{"formula": "HCdOCl", "sg": "No. 186", "xc": "LDA", "computed VBM–CBM gap [eV]": 2.2}
{"formula": "hexagonal gallium(III) phosphide", "case": "(0001)-plane biaxial strain: -1.5%", "xc": "PBE", "average electron effective mass [mₑ]": 0.32, "expt.": "GaP (F-43m): electron mass = 0.25 m_e (n-type, cyclotron mass, B along [100], pulsed-field cyclotron resonance)"}